Computed values

Crystal  Space group  Case  Functional  Remark  Result
Cu₂PS₄  I-42m  -  hybrid DFT (HSE06)  -  mean density of states in a window of roughly ±0.4 eV centred on EF 0.499 states/eV per atom
double perovskite ReCaBa₂O₆  I4/m  (100) facet, 8.8 Å thick film  optB88-vdW  -  electron work function 3.2 eV
Ga₃CuBa  I4mm  (100) facet, 8.8 Å thick film  DFT (r2SCAN)  -  E_surf 0.8 J m-2
Fr2NaTlF6  Fm-3m  neutral Tl vacancy, 40-atom cell  DFT (PBEsol)  doubtful: the cell's symmetry or starting geometry may have kept it from a lower structure  theoretical occupied-unoccupied gap 0.000 eV
MoV₂TiSi₂  Pm  -  BEEF-vdW  -  theoretical energy band gap 0.0 eV
Pt₄Rh₄TiSc₃Mg₄  P-42m  -  MS-B86bl  -  mean density of states in a window of roughly ±0.4 eV centred on EF 0.410 states/eV per atom
suredaite (SnPbS₃)  -  (010) facet, 7.8 Å thick film  DFT (PBEsol)  -  E_surf 0.4 J m-2
Mo₂WSe₃Te₃  Cm  -  PET-OMat-S+D3(BJ) (machine-learned potential)  without LO-TO splitting  maximum zone-center phonon frequency (no LO-TO splitting) 315 cm-1
MnNa₂TeO₆  R3  Se_O center (3-fold site), 1 out of 24  DFT (r2SCAN)  -  M_tot per cell 12 μB; maximum local spin moment 2.673 μB
AgLaSi  Cmcm  -  hybrid DFT (HSE06)  -  mean atomic volume 24 Å^3/atom
CuNiRu₂  P2/m  V_Cu⁰ center, supercell size: 32 atoms  DFT (r2SCAN)  -  mean radial shift ⟨Δr⟩ of the defect's first neighbours (negative if inward) -0.035 Å; largest displacement of a host atom 0.049 Å
Ru₃TaB  Pm-3m  W_Ta center, 1 out of 8  DFT-LDA  -  mean density of states in a window of roughly ±0.4 eV centred on EF 0.329 states/eV per atom
IrCs₂Br₅  P4/mmm  -  BEEF-vdW  -  net magnetic moment μ 0.1 μB per atom
HfTiS2Se2  C2/m  P substituting for S, 1 in 12  SG4  doubtful: it includes the strain energy of another functional's geometry  substitution energy 2.1 eV
Sn₃AuPd₄Ba₂  P-4m2  V_Sn⁰ center (4-fold site), 40-atom simulation cell, with respect to the elemental phases  DFT-LDA  doubtful: it includes the strain energy of another functional's geometry  E_form 2.0 eV
tetragonal Heusler Rh₂MnSb  -  (100) facet, 8.2 Å thick film  DFT (PBEsol)  -  mean density of states in a window of roughly ±0.2 eV centred on EF 0.689 states/eV per atom; spin polarisation near the Fermi level 28.70 %; maximum local spin moment 4.183 μB
Sn2SiGe3  I-4m2  neutral Ge vacancy (next to 4 Sn), 30-atom cell, from the pure elements  hybrid DFT (HSE06)  doubtful: it includes the strain energy of another functional's geometry  E_form 1.6 eV
PtLi₂H₆  Fm-3m  (111) facet, 15.3 Å thick film  hybrid DFT (HSE06)  -  electron affinity 2.7 eV
RhAgCaH₆  F-43m  Ni_Rh center, 1 out of 4  hybrid DFT (HSE06)  -  substitution energy 2.9 eV
W₆Ta₅Ti  Immm  (001) facet, 6.8 Å thick film  vdW-DF2  -  mean density of states in a window of roughly ±0.2 eV centred on EF 1.010 states/eV per atom
NaAlH4  I41/a  (101) surface, 9.0 Å film  WC  -  ionization potential 5.4 eV
Zn₃AuMg₂  R-3m  -  DFT (r2SCAN)  -  a-axis lattice constant 5.126 Å; c-axis lattice parameter 13.08 Å
Ni₆Sb  P4/mmm  -  PBEsol+DMFT  -  largest persistent d-electron local moment in the paramagnet 0.332 μB; highest instantaneous on-site magnetic moment of the d electrons 1.035 μB
Pd₂Si  P31m  Fe_Pd center (11-fold site), 1 out of 18  hybrid DFT (HSE06)  doubtful: it includes the strain energy of another functional's geometry  substitution energy 1.3 eV